Calculated properties

ordered Ga₀.₇₅Al₀.₂₅P₀.₂₅As₀.₇₅ (112̄0) surface (P3m1, #156), 5.9 Å film by HSE06 → surface energy 0.7 J/m^2
Pt₄AuCu (110) surface (P4/mmm, #123), 7.8 Å film by HSE06 → work function φ 5.5 eV
Ca4GeS5, (100) film, about 9 Å thick (on the ordered crystal's own axes), with Zn for the outermost Ca by PBEsol → average nearest-neighbor distance 2.435 angstrom, thickness between the outermost atoms 7.977 angstrom, substituent–host nearest-neighbor distance in the film 2.200 angstrom
SrMg₄Ge₃ (P4/mmm, #123), Sr-site K (KSr), 1 in 4 by PBEsol → density of states N(E) averaged over approximately E_F ± 0.4 eV 0.203 states/eV per atom
Ba2CrO3F (P4/nmm), (100) surface, 9.8 Å film by HSE06 → average nearest-neighbor distance 2.191 angstrom, slab thickness between the outermost nuclei 8.055 angstrom, closest atom–atom distance 1.812 angstrom
ordered Si₀.₅Ge₀.₂₅Sn₀.₂₅ (Ama2, #40) by rev-vdW-DF2 → calculated energy separation between the highest filled and lowest empty states 0.000 eV
LaNi₃Cu₂ (P6/mmm, #191), neutral native La interstitial (Laᵢ), 36-atom cell, from the pure elements by TM (remark: doubtful: it includes the strain energy of another functional's geometry) → E_f 0.5 eV
Ta₅Nb₂Co₆ (101̄1) surface (R3̄m, #166), 4.2 Å film by r2SCAN → average nearest-neighbor distance 2.498 angstrom, slab thickness between the outermost nuclei 3.481 angstrom, closest atom–atom distance 2.406 angstrom
CoPdNi₂ (110) surface (P4/mmm, #123), 9.1 Å film by HSE06 (remark: doubtful: the run may have ended in a false, metastable or unconverged electronic or spin state) → work function φ 4.5 eV
RhAl3S6 (R-3) by SevenNet-l3i5+D3(BJ) (machine-learned potential) → Voigt–Reuss–Hill shear modulus 39.50 GPa, aggregate Young's modulus Y (VRH) 103.1 GPa, elastic constant C11 160.5 GPa, elastic constant C12 66.91 GPa, elastic constant C13 60.02 GPa, elastic constant C33 112.4 GPa
Au₄Cu (101) surface (I4/mmm, #139), 11.3 Å film by rev-vdW-DF2 → work function φ 5.3 eV
Co₅Ni₄CuAg₂ (Cm, #8) by EAM (force field) → volume per atom 12 Å^3/atom
RuNiSi (P3m1, #156) by r2SCAN+rVV10 → enthalpy of formation -0.4 eV/atom
As₃Se₂SCl₃ (R3, #146) by LDA → hole effective mass (harmonic mean over directions) 0.770 m0, Voigt–Reuss–Hill shear modulus 20.31 GPa, aggregate Young's modulus Y (VRH) 50.98 GPa, frequency of the highest optical mode at Γ in the computed cell 313.1 cm⁻¹, alloy formation enthalpy from the P3m1 parent compounds AsSeCl and AsSCl 0.356 meV atom⁻¹, Poisson's ratio from the Hill-averaged bulk and shear moduli 0.255
ordered W₀.₅Mo₀.₅S₂ (Cm, #8) by r2SCAN+D3(BJ) → lattice parameter a 12.47 angstrom, lattice constant b 3.171 angstrom, c lattice constant 5.493 angstrom
Cr₃B₂ (P4/mbm, #127), neutral Cr on the B site (CrB), 30-atom cell by HSE06 → density of states N(E) averaged over approximately E_F ± 0.4 eV 0.422 states/eV per atom